Simulation summary

| formula | space group | system | method | remark | work function Φ [eV] |
|---|---|---|---|---|---|
| W5Ag3 | Immm | (100) surface, 6.7 Å film | DFT (PBEsol) | doubtful: the cells may differ in a second way, such as a distortion that only some of them made, so their differences needn't come from the stated change | 4.50 |
| La2CrAl3 intermetallic | P63/mmc | (10-10) slab, 9.9 Å thick film | HSE06 hybrid DFT | - | 2.80 |
| ordered Hf0.5Zr0.5Ga | I41md | (110) slab, 5.4 Å thick film | DFT-LDA | - | 4.97 |
| Nb2W2Mo3 | C2/m | (001) surface, 14.1 Å film | r2SCAN meta-GGA | - | 3.80 |
| BaRuZnP (barium ruthenium zinc phosphide) | - | (100)-oriented slab, ~8 Å thick, indexed on the ordered crystal's axes | DFT-LDA | - | 3.10 |
| Ti2PSe2 | R-3m | sheet, 2 layers | HSE06+D3(BJ) | - | 5.35 |
| PtNi5 intermetallic | P-3m1 | (10-10) slab, 8.9 Å thick film | r2SCAN meta-GGA | - | 4.76 |
| Mg8La intermetallic | - | (110)-oriented slab, ~14 Å thick ({100} of the parent cubic lattice) | WC | - | 2.78 |
| Ru2Co3 intermetallic | - | (001)-oriented slab, thickness ≈ 13 Å, indexed as {110} in the underlying cubic cell, Pd substituted for the outermost Ru | HSE06 hybrid DFT | - | 4.10 |
| NiCuSn6 intermetallic | R-3 | (11-20) slab, 9.3 Å thick film | DFT-LDA | - | 4.38 |
| Sc2In3 intermetallic | P4/m | (100) slab, 10.6 Å thick film | r2SCAN meta-GGA | - | 3.85 |
| TaIr2Ga intermetallic | I4/mmm | (100) slab, 8.0 Å thick film | DFT-LDA | - | 5.12 |